[HSE06 ΔSCF on r2SCAN geometries] low-density a-InGaZnO4 model with ρ = 5.53 g·cm⁻³, Zn atom (neighbours O at 1.97, 1.99 and 2.02 Å; H at 1.63 Å; nearest metal Zn at 2.77 Å; 1.63 Å from the defect) at interstitial H (charge -1; as H on metal; nearest metals Zn at 1.6 Å, Zn at 1.7 Å, In at 2.3 Å, Ga at 3.3 Å and Zn at 3.5 Å) (remark: not checked against measurements; a learned potential made the glass; usually not the lowest form at this charge; without the cell's charged background, about 0.2 eV higher per unit of positive charge): core-level Zn 2p binding-energy shift (relative to its element's mean in the defect-free film) = 0.07 eV